Computed values

compound	system	theory	remark	surface reaction energy ΔE, each adsorbate in its own cell [eV]
dissociation of Zn(C2H5)(hfac)* into Zn(C2H5)* and hfac* on Ru(0001)	hfac: hexafluoroacetylacetonate	rev-vdW-DF2	this method puts whole depositions too far uphill	-0.07
reaction MoO(PhEt)* → Mo(PhEt)* + O* on Mo(321)	PhEt: ethylbenzene	RPBE//rev-vdW-DF2	this method puts whole depositions too far uphill	0.10